Calculated properties

Calculations on CaGeSi(11-20) surface (R3m, no. 160) (5.9 Å thick) with DFT-PBE yield a vacuum work function of 3.57 eV. With DFT-PBEsol, we obtain for PdNi(10-10) surface (R-3m, no. 166) (6.1 Å thick) a vacuum work function of 5.04 eV.